Compound & Case & Theory & Remark & Result \\
\hline
interstitial H at the coincidence interface of B20 CoSi(001) with Ti(0001) & 1 solute per 1.15 nm², 6:15 surface unit cell match, twist angle 0°, Ti strain 3.4% and -0.5% & r2SCAN meta-GGA & not checked against measurements; an idealized interface, with no sites tried inside the Ti; the partner has distorted; the host has moments that may be an artifact; the interface was relaxed in a higher electronic state; the conductor would break within itself first & free-surface segregation energy from an interstitial site in bulk CoSi (negative if bound) (solute on the Ti fracture surface) -2.13 eV \\
OH-terminated amorphous SiO$_{2}$ (4.1 OH nm⁻²) & N atom (in C8H25N4Sn; bonded to H, 2 C and Sn) of reacted Sn(NMe2)4 (turned into C8H25N4Sn (with H from the slab, on O)), surface coverage 0.69 nm⁻² & HSE06 ΔSCF on r2SCAN+rVV10 geometries & its lab check passed, but had no case like this; one small patch, and a learned potential made the glass; the surface is metastable, as it has a lower form; other products may be lower & N 1s XPS binding energy referred to the vacuum level of the surface before adsorption and calibrated to a single measured peak 405.93 eV \\